DFT results

formula & method & remark & result \\
\hline
melt-quenched amorphous Ta$_{62}$Cu$_{23}$Ir$_{8}$Pt$_{7}$ & DFT-r2SCAN & a learned potential made the glass; some cells are partly ordered & specific electrical resistance at room temperature (Kubo-Greenwood) 162 micro-ohm cm \\
glassy C$_{55}$Si$_{45}$ (2.660 g/cc) & r²SCAN+rVV10 & a learned potential made the glass; the glass is under strong stress & 300 K min. thermal conductivity (Cahill-Pohl) 1.6 W m⁻¹ K⁻¹; high-T Cahill-Watson-Pohl minimum thermal conductivity 2.5 W m⁻¹ K⁻¹; longitudinal sound velocity 10.3 km/s; shear wave speed 6.65 km/s \\